{"formula": "SrPd2Al2", "sg": "P4/nmm", "xc": "DFT-r2SCAN", "average volume per atom [Å³/atom]": 20.0}
{"formula": "monoclinic GeClF", "sg": "No. 14", "xc": "r²SCAN+rVV10", "average volume per atom [Å³/atom]": 21.7}